Within PBE, CsBa<sub>3</sub> intermetallic [#225] is found to have a bulk elastic modulus of 17 GPa.
As measured, ScAlO3 (GdFeO3-type perovskite, Pnma) has a bulk modulus of 218 GPa (isothermal, from high-pressure compression). Within MACE-MPA-0 (machine-learned potential), ScAlO3 [R3c] is found to have a bulk elastic modulus of 180 GPa.
Y3C2I [P-3m1] was studied in MACE-MPA-0 (machine-learned potential), where its bulk elastic modulus equals 78 GPa.
Within MACE-MPA-0 (machine-learned potential), CoPt<sub>3</sub>Pd<sub>8</sub>Ni<sub>4</sub> intermetallic [#160] is found to have a bulk elastic modulus of 184 GPa.
HfZrTiN3 [P3m1] was studied in PET-MAD-S 1.6 (machine-learned potential), where its bulk elastic modulus equals 223 GPa.
Within MACE-MPA-0 (machine-learned potential), SnGeSi<sub>18</sub> [#8] is found to have a bulk elastic modulus of 83 GPa.
ZnGePAs [R3m] was studied in PET-OMat-S (machine-learned potential), where its bulk elastic modulus equals 60 GPa.
the magnesium zinc scandium oxide MgZnSc<sub>4</sub>O<sub>8</sub> [#216] was studied in SevenNet-l3i5 (machine-learned potential), where its bulk elastic modulus equals 141 GPa.